Simulation summary

Formula	Space group	Case	Method	Remark	Result
Na3NiF6	P21/c	O substituting for F (site 2 of 3), 1 in 24	r2SCAN meta-GGA	-	total spin magnetic moment of the cell 5 Bohr magnetons; largest single-site spin moment (m_max) 1.053 Bohr magnetons
As2Ga3P	-	(010) slab, ~10 Å slab cut parallel to the {10-10} planes of the hexagonal parent structure	GGA-PBEsol	-	theoretical Eg^dir 1.111 eV
Nb2MoTe6	C2/m	sheet, 1 layer	GAM	-	WF 4.6 eV
C3Ta2Ti	P-3m1, no. 164	Si_{C} (site 4 of 4), sublattice concentration 1/24	GGA-PBEsol	-	density of states within about 0.4 eV of the Fermi energy 0.301 states/eV per atom
Ge2SeTe	-	Li_{Ge} (3-fold site) in a sheet, 5.56% Li doping	GGA-PBEsol	-	theoretical largest energy gap near the Fermi level 0.531 eV; theoretical HOMO-LUMO energy gap ΔEHL 0.000 eV
C6Ti5Zr(010) surface	C2/m, no. 12	9.3-Å-thick slab	HISS	-	theoretical band gap 0.0 eV
Ti2SnO6	P-31m	(10-11) surface, 12.4 Å film	r2SCAN meta-GGA	-	surface energy 0.9 J/m^2
B4CrTa(11-20) surface	P6/mmm, no. 191	9.2-Å-thick slab	TM	doubtful: it includes the strain energy of another functional's geometry	surface energy 3.3 J/m^2
CuKS	Pnma, no. 62	Ni_{Cu}, sublattice concentration 1/8	r²SCAN+rVV10	-	total spin magnetic moment of the cell 1 Bohr magnetons; largest single-site spin moment (m_max) 0.886 Bohr magnetons
PtRh(10-11) surface	R-3m, no. 166	7.0-Å-thick slab	r2SCAN meta-GGA	-	surface energy 2.2 J/m^2
Au2Se4SiSr(100) surface	I222, no. 23	13.1-Å-thick slab	SCAN+rVV10	-	IP 5.7 eV
Ca2CdSb2(010) surface	Cmc21, no. 36	8.6-Å-thick slab	r²SCAN+SOC	doubtful: it includes the strain energy of another functional's geometry	surface energy 0.6 J/m^2